Calculated properties

[HSE06 + spin-orbit coupling] Ge0.25Si0.75/Ge0.65625Si0.34375, strained to Si0.5625Ge0.4375 (001): ΔEc (Ge0.65625Si0.34375 relative to Ge0.25Si0.75) = 0.311 eV, ΔEv (Ge0.25Si0.75 relative to Ge0.65625Si0.34375) = -0.341 eV, computed energy gap of Ge0.25Si0.75 = 0.910 eV, computed energy gap of Ge0.65625Si0.34375 = 0.879 eV